Calculations on the recoil ejection of MoH from the surface of initially bare Mo(110), then modified (added H: 7.2 per nm²) (kick along the outward normal to the group MoH as a whole with ligands that it shared with its neighbours, which has 10 Mo-Mo, 1 Mo-H and 2 H-Mo bonds to the surface and whose Mo lies 1.11 Å below the highest atom, 0.84 nm² cell at 0 K) with r2SCAN molecular dynamics (remark: this method missed its lab check on differences between elements' cohesive energies; it passes close to another atom) yield a threshold recoil energy (at which the Mo leaves as Mo) of 7.88 eV. With PBEsol on HSE06 geometries, we obtain for a vacancy–Ti defect pair (V_O–Ti_Hf) in polar orthorhombic hafnia (space group Pca2_1) (charge -1, spin 1/2, on the O site with 4 Hf at a mean 2.18 Å, about C1 symmetry, nucleus: O with 3 Hf at 2.09 to 2.25 Å and 1 Ti at 2.13 Å, 2.13 Å from the atom with the most spin) (remark: the electron may be partly the host's own) an isotropic hyperfine parameter a for ¹⁷O of 1.90 MHz, an anisotropic ¹⁷O hyperfine coupling constant b (A∥ = a + 2b) of -2.42 MHz, a ¹⁷O quadrupolar coupling constant C_Q of -1.14 MHz and a spin-up minus spin-down electron count in the atom's Voronoi cell of 0.028 electrons. With r2SCAN, we obtain for interstitial C near the interface of amorphous Al2O3 on amorphous InGa3Zn2O8 (0.8 Å into the amorphous InGa3Zn2O8 from interface 2, bonded to 1 Ga + 2 O at charge +2, bonded to 1 Ga + 1 In + 1 O at charge 0) (remark: one site in one model; one charge is only metastable; includes a wider rearrangement of the stack; the same calculation in HSE06 missed its lab check) an ε(+2/+1) − E_VBM, a-InGa3Zn2O8 of 3.07 eV. With one-shot HSE06 on r2SCAN+rVV10 orbitals and geometries, we obtain for a freestanding (001)-oriented Hf0.5Zr0.5O2 thin film 3 cation layers thick, cut from the ferroelectric orthorhombic Pca2_1 phase (1 O²⁻ per 53 Å² in excess on the positive surface with an equal deficit on the negative surface, 1×2 cell, Hf and Zr occupying alternate planes, polar along c) (remark: not checked against measurements; it may have no barrier to the lower form; only metastable; the k-mesh can miss a band edge) a surface ionization energy at the positive end of the polarization of 8.65 eV, an IP on the negative side of the polarization of 7.89 eV, an electron affinity of the positive polar surface of 4.10 eV, an electron affinity of the negative polar surface of 3.34 eV and a calculated electronic band gap (counting any surface states) of 4.5 eV.